Calculated properties

Compound; Symmetry; Functional; Remark; Result
RuNiGeSi; Pmn21; revTPSS; doubtful; density of electronic states g(E) within roughly 0.2 eV on either side of the Fermi level 0.094 states/eV per atom
TiVSi4; Amm2; PBEsol; -; volume per atom 13.3 Å^3/atom